Calculated properties

When monoclinic CuAg3In4S8 (copper silver indium sulfide) (No. 6) is calculated with PBEsol, the energy of mixing ΔE_mix (reference states: AgInS2 and CuInS2, both in space group Ama2) is 8.007 meV/atom.